Computed values

| Formula | Space group | Method | Result |
|---|---|---|---|
| BaIn2Pd4Sr | P-6m2 | r2SCAN | ρλ figure of merit along the worst transport axis 34.0 ×10⁻¹⁶ Ω m² |
| FeRu3V4 | Pmmm | r2SCAN | enthalpy of formation -0.25 eV/atom |